crystal  case  method  remark  result
Al,F-codoped polar orthorhombic ZrO2 (Pca2₁) with Al on 12.5% of cation sites and F on 6.25% of anion sites  mechanically free, single Zr28Al4O60F4 SQS, monodomain, long axis as 1, polarization as 3, sign of P taken from the fluorite reference  r²SCAN  not checked against measurements; the polar phase is strongly distorted; a more distorted form of the stress-free polar phase is lower  piezoelectric tensor element e33 -2.09 C m⁻²; piezoelectric tensor element e31 -2.13 C m⁻²; piezoelectric tensor element e32 -1.25 C m⁻²; piezoelectric tensor element e15 -0.46 C m⁻²; piezoelectric tensor element e24 0.67 C m⁻²
wurtzite AlN with Si on 4.17% of the cation sites and C on 4.17% of the anion sites  stress-free, one quasi-random Al46Si2C2N46 cell, single domain  GGA-PBEsol  not checked against measurements  piezoelectric tensor element e33 1.60 C m⁻²; piezoelectric tensor element e31 -0.63 C m⁻²; piezoelectric tensor element e15 -0.33 C m⁻²; piezoelectric modulus e31,f of a laterally clamped film -1.11 C m⁻²
Al,Ta-codoped polar orthorhombic ZrO2 (Pca2₁) with 6.25% Al and 6.25% Ta on the cation sites  biaxially strained (0%) (001) film, one Zr28Al2Ta2O64 special quasi-random supercell, monodomain state, direction 1 the long axis and direction 3 the polar axis, with P measured from fluorite  r²SCAN  not checked against measurements  piezoelectric tensor element e33 -1.73 C m⁻²; piezoelectric tensor element e31 -2.94 C m⁻²; piezoelectric tensor element e32 -2.28 C m⁻²; piezoelectric tensor element e15 -0.47 C m⁻²; piezoelectric tensor element e24 0.83 C m⁻²
polar orthorhombic (Pca21) ZrO2 with Al on 6.25% of the cation sites and compensating vacancies on 1.56% of the O sites  biaxially strained (-1%) (111) film, one Zr30Al2O63 special quasi-random supercell, monodomain state, direction 1 the long axis and direction 3 the polar axis, with P measured from fluorite  GGA-PBEsol  not checked against measurements; functionals disagree widely  piezoelectric tensor element e33 -2.71 C m⁻²